Bi₂Zr₃Mg (P4/nmm) | r2SCAN+rVV10 | formation energy: -0.43 eV atom⁻¹
Mg3Zn12AlOF31 (Cm) | r2SCAN+rVV10 | crystallographic density Dx: 4.62 g/cc | E_compound − E_competing phases: 19 meV atom⁻¹ | cohesive energy Ec: 4.15 eV atom⁻¹
Fe₂NdSi₂ (I4/mmm), (001) face | r²SCAN | work function φ: 2.17 eV
RbSbO₃ (Pnn2) | r2SCAN+rVV10 | G-modulus: 55 GPa | tensile modulus: 139 GPa
Ca₂Rb₃Br₇ (I4/mmm) | HSE | computed minimum direct band gap: 5.55 eV
Mo₂HfY₂Ge₄ (P2₁/c) | r²SCAN | bulk modulus: 138 GPa
tolovkite (IrSbS) (P213), (100) surface, against: water | band alignment in DD-RSH-CAM (as a correction to r2SCAN+rVV10) | CBM energy above the H⁺/H₂ level at pH 7 (DD-RSH-CAM): 0.33 eV | VBM depth below the O₂/H₂O level at pH 7 (DD-RSH-CAM): 0.45 eV | lesser of the H₂ and O₂ evolution margins in neutral water calculated with DD-RSH-CAM: 0.33 eV
Pd₇Mn₆Ge₅ (Imm2) | r²SCAN | largest local moment: 4.06 μ_B | magnetisation μ0M: 1.01 T | Fermi-level spin polarization magnitude: 31 % | energy of the lowest non-ferromagnetic order relative to the ferromagnetic state: 68 meV per magnetic atom
YAG (Al₅Y₃O₁₂) | r2SCAN, with faces that a learned potential relaxed and DFT didn't | formation energy of a 5 nm nanoparticle from MLIP-relaxed slabs (no DFT relaxation): -3.401 eV atom⁻¹
Na2Nb3O6 (P63/mcm), (0001) surface, slab: large | RPBE | DFT-RPBE OH adsorption energy: -1.00 eV
ZrOs₂Si (Fm3̄m) | r²SCAN | G-modulus: 110 GPa | tensile modulus: 288 GPa
AlTe (P6₃/mmc) | DD-RSH-CAM with spin-orbit coupling | computed DD-RSH-CAM Eg(min. direct) − Eg(fundamental): 1.07 eV
Bi₄LiS₇ (P3̄m1) | r2SCAN+rVV10 | formation energy: -0.48 eV atom⁻¹
Mg3Zr4Si2 (Amm2), (001) surface | r²SCAN | γ_surf: 0.77 J/m^2
CaPdTe (F-43m) | r2SCAN+rVV10 | mean atomic volume: 24.1 Å3/atom
Ca₄Sr₂OF₁₀ (R3̄m) | r²SCAN | mean atomic volume: 14.3 Å3/atom